First-principles data

Sr(NO3)2 (space group Pa-3) by DFT-r2SCAN → ΔHf -1.2 eV/atom; vs lab value: formation enthalpy = -975.9 kJ/mol, or -1.124 eV/atom (298 K)
Ca4MnO5 (space group I4/m) by r²SCAN+U → ΔHf -3.0 eV/atom
K6Ti2O7 (space group P21/c) by DFT-HSE06 → ΔHf -2.3 eV/atom
cesium hexachlororhenate (Cs2ReCl6) (space group Fm-3m) by r²SCAN+rVV10 → ΔHf -1.7 eV/atom
ScInTe3 (space group R3m) by optB86b-vdW → ΔHf -0.7 eV/atom
Pb2La4I3 (space group P-3m1) by rev-vdW-DF2 → ΔHf -1.0 eV/atom
ScTi2Pb (space group Cmcm) by DFT-r2SCAN → ΔHf -0.3 eV/atom
Zr2Sb (space group I4/mmm) by DFT-r2SCAN → ΔHf -0.7 eV/atom
Zr2Co2Ga (space group Immm) by DFT-r2SCAN → ΔHf -0.4 eV/atom
HfZr3S6 (space group C2/m) by DFT-r2SCAN → ΔHf -1.8 eV/atom
GeSb4Se4 (space group P-3m1) by r²SCAN+D4 → ΔHf -0.2 eV/atom
In6Se7 (space group P21/m) by DFT-PBEsol → ΔHf -0.5 eV/atom
LuCu3S3 (space group R-3) by DFT-r2SCAN → ΔHf -1.0 eV/atom
tetraindium triselenide (In4Se3) (space group Pnnm) by r²SCANh → ΔHf -0.6 eV/atom
Ni7InAs2 (space group I4/mmm) by DFT-r2SCAN → ΔHf -0.2 eV/atom
AuGeTe (space group P213) by r²SCAN+rVV10 → ΔHf 0.0 eV/atom
K2AgNbS4 (space group Fddd) by DFT-r2SCAN → ΔHf -1.2 eV/atom
Mn3Co (space group Cmcm) by DFT-r2SCAN → ΔHf -0.1 eV/atom
SmI3·9H2O (space group Pmmn) by HSE06+D3 → ΔHf -1.2 eV/atom
Sc5Rh4Si6 (space group Immm) by r²SCAN+rVV10 → ΔHf -1.1 eV/atom
MgZnSeS (space group P3m1) by DFT-HSE06 → ΔHf -1.2 eV/atom
indium(III) selenide (In2Se3) (space group Cc) by r²SCAN+rVV10 → ΔHf -0.7 eV/atom; vs lab value: In2Se3 (phase not stated): formation enthalpy = -345.6 kJ/mol (298 K)
HgCd2Se2S (space group Cmc21) by r²SCAN+rVV10 → ΔHf -0.6 eV/atom
Er4Ni3Ga (space group Pmm2) by DFT-r2SCAN → ΔHf -0.5 eV/atom
ZnAlPS (space group P3m1) by DFT-r2SCAN → ΔHf -0.9 eV/atom
Ga2TeSe (space group P-6m2) by r²SCAN+rVV10 → ΔHf -0.5 eV/atom
ZnAlSbS (space group R3m) by r²SCAN+rVV10 → ΔHf -0.5 eV/atom
ZrGeO3 (space group R-3) by r²SCAN+U+rVV10 → ΔHf -2.6 eV/atom
Zr2SiAsPo2 (space group P-4m2) by rev-vdW-DF2 → ΔHf -0.7 eV/atom
Bi2CoMnO6 (space group C2/c) by r²SCAN+U → ΔHf -1.5 eV/atom
Li2LaAu (space group Pmmn) by DFT-r2SCAN → ΔHf -0.4 eV/atom
Ti2Ta5 (space group C2/m) by DFT-r2SCAN → ΔHf 0.1 eV/atom